DFT results

Ti₃AuH₃ (space group Pm-3n), point defect Ga_Au, on 1 of 4 sublattice sites | PET-MAD-S 1.6 (machine-learned potential) | substitution energy E_sub 0.01 eV
chalcostibite CuSbS₂ (space group Pnma), point defect C_S (3-fold site), on 1 of 16 sublattice sites | PBEsol | substitution energy E_sub 4.17 eV
Nb₃Si₂ (space group P4/mbm), point defect Pb_Nb (6-fold site), on 1 of 18 sublattice sites | HSE06 (remark: doubtful: it includes the strain energy of another functional's geometry) | substitution energy E_sub 5.01 eV
Sc₃Hf₂Sb₃ (space group P6₃/mcm), point defect In_Sb, on 1 of 12 sublattice sites | PBEsol | substitution energy E_sub 1.20 eV
Mg₂SiO₄ (space group P-3m1), point defect Pd_Si, on 1 of 6 sublattice sites | r²SCAN-L (remark: doubtful: it includes the strain energy of another functional's geometry) | substitution energy E_sub 9.07 eV
Ba₃Ru₂NiO₉ (space group P-3m1), point defect Ir_Ru, on 1 of 4 sublattice sites | r2SCAN (remark: not the ground state; doubtful) | substitution energy E_sub 1.70 eV
Cd₅HgSe₄Te₂ (space group Cm), point defect Bi_Te (next to 3 Cd and 1 Hg), on 1 of 6 sublattice sites | r²SCAN+D3(BJ) (remark: doubtful) | substitution energy E_sub 1.89 eV
SrCuBi (space group P-6m2), Sn substituting for Bi, 1 in 8 | optB88-vdW (remark: doubtful: it includes the strain energy of another functional's geometry) | substitution energy E_sub 0.21 eV
As₂Se₃ (space group C2/m), point defect Mn_As (6-fold site), on 1 of 12 sublattice sites | LDA (remark: doubtful: it includes the strain energy of another functional's geometry) | substitution energy E_sub -0.24 eV
AlN (space group Fm-3m), point defect As_Al, on 1 of 27 sublattice sites | PET-OMat-S (machine-learned potential) | substitution energy E_sub 5.89 eV
TiMo₃Ga₂C₂ (space group P3m1), point defect W_Mo (site 2 of 3), on 1 of 12 sublattice sites | PBEsol | substitution energy E_sub 0.36 eV
MgSnPAs (space group I2₁2₁2₁), point defect In_Sn, on 1 of 8 sublattice sites | HSE06 (remark: doubtful: it includes the strain energy of another functional's geometry) | substitution energy E_sub 0.81 eV